Simulation summary

DFT (r2SCAN) gives ErO6RuSr2 in P2_1/c, monoclinic (at 600 kelvin) a Λ_median of heat-carrying phonons of 10 nm, a thermal-conductivity-weighted median phonon group velocity of 2.8 km s⁻¹ and a median phonon scattering time for heat-carrying modes of 3.4 ps.

DFT (r2SCAN) gives Cu2In2SSe3 in C2, monoclinic a mean onsite force constant of the copper atoms of 57 N/m, a mean onsite force constant of the indium atoms of 135 N/m, a mean onsite force constant of the selenium atoms of 128 N/m and a mean onsite force constant of the sulfur atoms of 138 N/m.

r2SCAN + spin-orbit coupling predicts that electrons as charge carriers in B2NiTa in Pnma, orthorhombic (remark: The undoped crystal's own electrons and holes change the coefficient by 10 μV/K or more up to 10²¹ per cm³ at 300 K, up to 10²¹ at 600 K and up to 10²¹ at 900 K, and the second set's often at heavier doping and lower temperature too. Those values, of which some even have their sign reversed, hang on the overlap, and on giving electrons and holes the same relaxation time. r2SCAN can close a real gap. HSE06 gives these bands no gap) has a thermopower at 900 K for a doping level of 1e+18 cm⁻³ of 1 μV K⁻¹, a thermopower at 900 K for a doping level of 1e+19 cm⁻³ of 1 μV K⁻¹, a thermopower at 900 K for a doping level of 1e+20 cm⁻³ of 1 μV K⁻¹ and a thermopower at 900 K for a doping level of 1e+21 cm⁻³ of -2 μV K⁻¹.

DFT (r2SCAN) gives Cs8Ga5H15 in Fd-3, cubic (remark: has imaginary modes) an ω_max of 1677 cm⁻¹.